First-principles data

## low-density amorphous InGaZnO<sub>4</sub> (4.75 g/cm³), Zn atom (neighbours O at 1.84, 1.90 and 1.95 Å; nearest metal In at 2.89 Å; 2.28 Å from the defect) at an O vacancy (charge +2; the missing O was bonded to 1 In, 1 Ga and 1 Zn; nearest metals Zn at 2.3 Å, In at 3.3 Å, Ga at 3.3 Å and In at 3.6 Å)
LAK ΔSCF on r2SCAN geometries results
remark: not checked against measurements; a learned potential made the glass; without the cell's charged background, about 0.2 eV higher per unit of positive charge
Zn 2p chemical shift in binding energy, referenced to the average of all Zn sites in the defect-free film: 0.66 eV